Simulation summary

formula & symmetry & case & theory & remark & result & lab value \\
\hline
SnSe2 & I-42d & (110) surface, 13.4 Å film & PBE & - & VBM depth below vacuum 6.11 eV & - \\
(100) Pt$_5$PdSi$_3$ surface & C2 & t$_{film}$ = 18.4 Å & PBE & - & work function φ 5.21 eV & - \\
ScBAs$_2$ & Cm & neutral Sc vacancy (12-fold site), 36-atom supercell, elemental reference states & MACE-MPA-0 (machine-learned potential) & - & formation enthalpy 2.94 eV & - \\
In$_3$GaC$_6$N$_{12}$ & R3 & - & PBEsol & - & static k value 10.3 & - \\
(001) alpha-MoSi$_2$ surface & I4/mmm & t$_{film}$ = 7.8 Å & PBEsol & - & work function φ 4.46 eV & MoSi2 (I4/mmm): work function 4.73 eV \\
MnBi & P6$_3$/mmc & - & PBEsol & - & magnetic moment 1.68 μ_B/atom & saturation moment per atom 1.98 μB (0 K) \\
WMoN2 & Pmc21 & Sb substituting for Mo, 1 in 8 & PBEsol & - & density of states within about 0.4 eV of the Fermi energy 0.386 states/eV per atom & - \\
(100) SnSiO$_4$ surface & P$\bar{4}$2$_1$m & t$_{film}$ = 6.7 Å & PBEsol & - & EA 5.80 eV & - \\
antifluorite Mg$_2$Sn & - & neutral Mg vacancy, 24-atom supercell & PBEsol & - & mean outward relaxation of the nearest neighbours around the defect -0.030 Å; displacement d$_{max}$ of the most displaced host atom 0.059 Å & - \\
(100) ZrO$_2$ surface & Pca2$_1$ & t$_{film}$ = 7.9 Å & optB88-vdW & doubtful: it includes the strain energy of another functional's geometry & surface energy γ 1.55 J m⁻² & ZrO2 (monoclinic, P21/c): mean surface energy 3.4 J/m² (surface enthalpy, anhydrous surface, averaged over facets, calorimetry on nanoparticles) \\
2H-SiC & P63mc & (10-10) surface, 8.0 Å film, hydrogen-capped & WC & - & VBM depth below vacuum 4.95 eV & - \\
GeSi$_3$O$_8$ & Cmmm & Ag substitutional on Si (site 1 of 2), 1 in every 6 substituted & PBEsol & - & cell parameter a 6.113 Å; lattice parameter b 6.092 Å; c 5.605 Å; ⟨d⟩ from the doped site to its 6 NNs 1.999 Å; change in average atomic volume 5.580 % & - \\
Cd3S2Se & P3m1 & - & PBEsol & - & cell parameter a 4.182 Å; c 10.26 Å & - \\
V3MoCo4Si4 & P-43m & Ga substituting for Si (site 2 of 2), 12.5% Ga & RPBE & doubtful & density of states within about 0.4 eV of the Fermi energy 0.242 states/eV per atom & - \\
(110) half-Heusler YPtSb surface & - & t$_{film}$ = 6.9 Å & PBEsol & - & surface energy γ 1.32 J m⁻² & - \\
CdCrTe$_2$ & R3m & - & PBE & - & density of states within about 0.2 eV of the Fermi energy 0.494 states/eV per atom; ⟨v$_F$⟩ 3.545 10⁵ m/s; spin polarization around the Fermi energy 100 %; largest local magnetic moment (spin contribution) 4.315 μ_B & - \\
(001) rutile GeO$_2$ surface & P4$_2$/mnm & t$_{film}$ = 7.2 Å & r2SCAN & - & mean nearest-neighbor separation 1.825 Å; vertical distance between the film's topmost and bottommost nuclei 6.060 Å; shortest nearest-neighbor distance 1.784 Å & - \\
VWSi4 & Cmmm & (010) surface, 11.7 Å film & PET-OMAD-S (machine-learned potential) & - & surface energy γ 2.45 J m⁻² & - \\
WMo$_3$S$_4$Te$_4$ & P3m1 & P substitutional on S (site 3 of 4), 1 in every 16 substituted & LDA & doubtful: it includes the strain energy of another functional's geometry & substitutional energy 1.61 eV & - \\
TiMoN2 & P63/mmc & (11-20) surface, 5.7 Å film & PET-OMAD-S (machine-learned potential) & - & surface energy γ 2.35 J m⁻² & - \\
(100) BaSrTiO$_4$ surface & I4mm & t$_{film}$ = 3.9 Å & PBEsol & - & surface energy γ 0.75 J m⁻² & - \\
YRu$_3$B$_2$ & P6/mmm & - & PBEsol & - & density of states within about 0.4 eV of the Fermi energy 0.647 states/eV per atom & - \\
(100) MnP-type PdSi surface & Pnma & t$_{film}$ = 16.6 Å & PBE & - & work function φ 4.90 eV & - \\
delta-MoN & P63mc & - & PBEsol & - & density of states within about 0.4 eV of the Fermi energy 0.409 states/eV per atom & - \\
(001) HfTiO$_4$ surface & C2/m & t$_{film}$ = 12.9 Å & HSE06 & - & EA 2.96 eV & - \\
Ta$_4$Nb$_2$O$_{15}$ & Cm & - & r2SCAN & - & calculated density 7.048 g/cm^3; mean nearest-neighbor separation 1.930 Å; cell parameter a 12.65 Å; lattice parameter b 7.045 Å; c 7.157 Å; lattice parameter β (conventional cell) 121.9 ° & - \\
SnMoS$_4$ & P$\bar{6}$m2 & neutral Mo vacancy, biaxial ε$_∥$ = +2.4% on (0001), 24 atoms/cell & HSE06 & doubtful: the moment doesn't fit the electron count, so bands are partly filled on this k-mesh & calculated ε(lowest unoccupied) − ε(highest occupied) 0.000 eV; net μ$_{spin}$ per cell 1.5 μ_B; largest local magnetic moment (spin contribution) 0.192 μ_B & - \\
Ga$_2$AlAs$_3$ & Imm2 & - & PET-OMat-S (machine-learned potential) & - & formation enthalpy -0.38 eV per atom & - \\
BiSbTe$_3$ & R3m & neutral Bi vacancy, 35-atom supercell, elemental reference states & LDA & doubtful: it includes the strain energy of another functional's geometry & formation enthalpy 2.15 eV & - \\
(0001) Nb$_3$S$_4$ surface & P6$_3$/m & t$_{film}$ = 8.4 Å & LDA & doubtful: it includes the strain energy of another functional's geometry & surface energy γ 1.36 J m⁻² & - \\
Sn$_4$SSe$_7$ & Pm & neutral S on the Se site (site 2 of 7), 24-atom supercell & r²SCAN+D3(BJ) & - & mean outward relaxation of the nearest neighbours around the defect -0.022 Å; displacement d$_{max}$ of the most displaced host atom 0.027 Å & - \\
Ge$_2$SiC & P$\bar{4}$m2 & P substitutional on Si, 1 in every 8 substituted & MACE-MPA-0 (machine-learned potential) & - & substitutional energy -0.35 eV & - \\